First-principles data

Compound & Space group & System & Method & m_e* [m_e] \\
\hline
Ge3Si3N8 & Pm & -1.5% biaxial strain in the (100) plane & mBJ & 0.41 \\
SnSiSe4 & C2 & - & PBE+D3 & 0.39 \\
HfSiC2 & P3m1 & - & PBEsol & 0.33 \\
GaAlBN3 & Cm & at 16 GPa & r²SCAN+D3(BJ) & 0.56 \\
YNbO4 & Cmmm & at 6 GPa & LAK & 0.91 \\
HgBe3S3Se & P3m1 & - & WC & 0.29 \\
Cd4HgTe5 & Imm2 & +1.5% uniaxial strain along [100], other dimensions held & LDA & 0.03 \\
CaAl2SnO6 & R32 & - & vdW-DF-cx & 0.31 \\
MgLa2O4 & I4/mmm & +1.6% biaxial strain in the (001) plane & PBEsol & 0.55 \\
BiScAl2O6 & I-42m & at 8 GPa & PBEsol & 0.30 \\
CaSc2ZrO6 & R32 & - & BLYP & 0.77 \\
SnZnTe2 & - & 2D form, +3% biaxial strain in its plane & PBE & 0.12 \\